Simulation summary

Co2Si3Y (P-3m1), dilute Ga impurity
functional: r2SCAN meta-GGA
ΔH_sol(Ga): 0.15 eV
solution energy of Ga at the solubility limit: 0.41 eV
change in supercell volume due to one Ga atom: 3.1 Å³
change in heat of solution ΔH_sol on going from the elemental reference to saturation: 0.26 eV

Ge3Y (Cmcm), dilute Ga impurity
functional: r2SCAN meta-GGA
ΔH_sol(Ga): 0.02 eV
solution energy of Ga at the solubility limit: 0.17 eV
change in supercell volume due to one Ga atom: 2.9 Å³
change in heat of solution ΔH_sol on going from the elemental reference to saturation: 0.15 eV